DFT results

According to transition-state theory on r2SCAN+rVV10, the reaction HfCl4 → HfCl4* (between the inhibitors) at a full inhibitor layer of (dimethylamino)trimethylsilane (bound by SiMe3(NMe2) → SiC5H14N* + ½ H2; 2.2 per nm²) on Ru(10-10) (clean surface) (0.92 nm² supercell, gas pressure 10 Pa) (remark: not checked against measurements; from a constrained structure, not a true saddle; r2SCAN+rVV10's magnetism here may be an artefact; the top may be a constrained point on the way into the layer; with estimated vibrations) has a Arrhenius activation energy of the reaction from the adsorbed state (250 °C) of 0.48 eV, a log10 of the prefactor of the reaction from the adsorbed state in s⁻¹ (250 °C) of 13.5, a log10 of the rate constant of the reaction from the adsorbed state in s⁻¹ (250 °C) of 8.9, a log10 of the reverse rate constant in s⁻¹ (250 °C) of -5.7 and a log10 of the reaction probability per collision (250 °C) of -0.7.

At the transition-state theory on r2SCAN+rVV10 level, the reaction Ru(EtCp)2 → C14H17Ru* + H* (by C-H scission; Ru(EtCp)2 = bis(ethylcyclopentadienyl)ruthenium) at a full inhibitor layer of (dimethylamino)trimethylsilane (bound by SiMe3(NMe2) → SiC5H14N* + ½ H2; 1.9 per nm²), less one molecule per cell, on Cu(110) (clean surface) (1.08 nm² supercell, gas pressure 10 Pa) (remark: not checked against measurements; with estimated vibrations) shows a Arrhenius activation energy of the reaction from the adsorbed state (250 °C) of 1.16 eV, a log10 of the prefactor of the reaction from the adsorbed state in s⁻¹ (250 °C) of 13.1, a log10 of the rate constant of the reaction from the adsorbed state in s⁻¹ (250 °C) of 1.9, a log10 of the reverse rate constant in s⁻¹ (250 °C) of 1.7 and a log10 of the reaction probability per collision (250 °C) of -1.3.